## La₃Cu₄Al₄ in I4̄2m, Ni_Cu defect, sublattice concentration 1/12
r²SCAN results
DOS within ~0.4 eV of EF: 0.564 states/eV per atom

## CrPt₅P in P4/mmm, Sb_Cr defect, sublattice concentration 1/4
r2SCAN+rVV10 results
DOS within ~0.4 eV of EF: 0.550 states/eV per atom
spin polarization around the Fermi energy: 58.76 %
cell spin magnetic moment: 11.56 μ_B
maximum local spin moment: 3.551 μ_B

## FeCoAl2 in P4/mmm, Hg substituting for Al, under +2.25% of biaxial strain in the (001) plane, 5% Hg
r²SCAN results
remark: doubtful: the cell isn't fully relaxed
DOS within ~0.4 eV of EF: 0.512 states/eV per atom
spin polarization around the Fermi energy: -17.73 %
cell spin magnetic moment: 28.27 μ_B
maximum local spin moment: 2.531 μ_B

## HfTa2NbC4 in R3m
GGA-PBEsol results
DOS within ~0.4 eV of EF: 0.302 states/eV per atom

## HfTa₂Nb₃C₆ in P3m1, N_C defect (site 5 of 6), sublattice concentration 1/24
BEEF-vdW results
DOS within ~0.4 eV of EF: 0.312 states/eV per atom

## NbW₂MoSe₈ in Cm
optB88-vdW results
DOS within ~0.4 eV of EF: 0.293 states/eV per atom

## A15 Mo₃Sn
LDA (VWN) results
DOS within ~0.4 eV of EF: 0.592 states/eV per atom

## FeCo₅Ga₂ in I4/mmm, Ge_Ga defect, sublattice concentration 1/8
r2SCAN+rVV10 results
DOS within ~0.4 eV of EF: 0.565 states/eV per atom
spin polarization around the Fermi energy: -42.60 %
cell spin magnetic moment: 43.24 μ_B
maximum local spin moment: 3.083 μ_B

## MgNi4Ga3 in R-3m, Si substituting for Ga (8-fold site), 1 in 12
GGA-PBEsol results
DOS within ~0.4 eV of EF: 0.458 states/eV per atom

## Ti₂Ir₂NiCuGa₂ in P4̄m2
GGA-PBEsol results
DOS within ~0.4 eV of EF: 0.721 states/eV per atom

## TiAu₂ in I4/mmm, Sc_Ti defect, sublattice concentration 1/9
WC results
DOS within ~0.4 eV of EF: 0.634 states/eV per atom
spin polarization around the Fermi energy: 23.49 %
cell spin magnetic moment: 2.752 μ_B
maximum local spin moment: 0.272 μ_B

## Mg₃Y₃AuAgCu in P3
BLYP results
DOS within ~0.4 eV of EF: 0.822 states/eV per atom

## TiCu₅ in F4̄3m, v_Ti× defect, supercell of 24 atoms
WC results
remark: doubtful: the average over energy may be far from the value at the Fermi level itself, and can even change the other way
DOS within ~0.4 eV of EF: 0.588 states/eV per atom

## Mg₁₂AuIn₃ in P4/mmm
r²SCAN results
DOS within ~0.4 eV of EF: 0.401 states/eV per atom

## Ti₄AgC₃ in P6₃/mmc, Cu_Ag defect, Cu doping level: 25%
r²SCAN results
DOS within ~0.4 eV of EF: 0.434 states/eV per atom

## Sc₃Pd₂In₄ in P6̄, Pd_Sc× defect, supercell of 27 atoms
r²SCAN results
DOS within ~0.4 eV of EF: 0.442 states/eV per atom

## ZrCo4Pd in F-43m, neutral Pd vacancy, 24-atom cell
GGA-PBEsol results
DOS within ~0.4 eV of EF: 1.285 states/eV per atom
spin polarization around the Fermi energy: -63.62 %
cell spin magnetic moment: 21.48 μ_B
maximum local spin moment: 1.490 μ_B

## Y6PdBi2 in P31m
HSE results
DOS within ~0.4 eV of EF: 0.943 states/eV per atom

## ScMnFe₄ in F4̄3m, Os_Fe defect, sublattice concentration 1/16
HSE results
remark: doubtful: the cell isn't fully relaxed
DOS within ~0.4 eV of EF: 0.618 states/eV per atom
spin polarization around the Fermi energy: -50.38 %
cell spin magnetic moment: 55.86 μ_B
maximum local spin moment: 4.220 μ_B

## Sc2ZrAl6 in P6/mmm, Ti substituting for Zr, 1 in 6
r²SCAN results
DOS within ~0.4 eV of EF: 0.362 states/eV per atom

## Ge₂SbSe₃ in P1̄
rVV10 results
DOS within ~0.4 eV of EF: 0.238 states/eV per atom

## CaCu₃S₃ in R3̄, Sr_Ca defect, sublattice concentration 1/8
r2SCAN+SOC results
DOS within ~0.4 eV of EF: 0.630 states/eV per atom

## SrPd₂GaSn in P4/nmm, v_Pd× defect (4-fold site), supercell of 30 atoms
GGA-PBEsol results
DOS within ~0.4 eV of EF: 0.547 states/eV per atom

## Hf₅Co₂Au in I4/mcm, Hfᵢ× defect, supercell of 32 atoms
SCAN+rVV10 results
DOS within ~0.4 eV of EF: 0.834 states/eV per atom

## CaCu4In8 in C2/m, neutral Cu-on-In antisite (10-fold site), 26-atom cell
GGA-PBEsol results
DOS within ~0.4 eV of EF: 0.326 states/eV per atom

## PdCuF₆ in R3̄, Cd_Cu defect, sublattice concentration 1/4
BEEF-vdW results
DOS within ~0.4 eV of EF: 0.263 states/eV per atom
spin polarization around the Fermi energy: -85.93 %
cell spin magnetic moment: 3 μ_B
maximum local spin moment: 0.722 μ_B

## TiNb₁₄Al in P4/mmm, v_Nb× defect (site 4 of 5), supercell of 32 atoms
HSE results
DOS within ~0.4 eV of EF: 0.858 states/eV per atom

## MoVSe₄ in Pmma, Cl_Se defect (next to 1 Mo and 2 V), Cl doping level: 6.25%
DFT-LDA results
DOS within ~0.4 eV of EF: 0.540 states/eV per atom
cell spin magnetic moment: 0.000 μ_B
maximum local spin moment: 0.000 μ_B

## TiIrGa5 in P4/mmm
v2-sregTM results
DOS within ~0.4 eV of EF: 0.449 states/eV per atom

## HfTiV2Ge2 in I4mm
SCAN+rVV10 results
DOS within ~0.4 eV of EF: 0.564 states/eV per atom

## ZrAuCu₄ in F4̄3m, Au_Cu× defect, supercell of 24 atoms
HSE results
DOS within ~0.4 eV of EF: 0.355 states/eV per atom

## CaPtN in P4₂/mmc, Nᵢ× defect, supercell of 24 atoms
HSEsol results
DOS within ~0.4 eV of EF: 0.260 states/eV per atom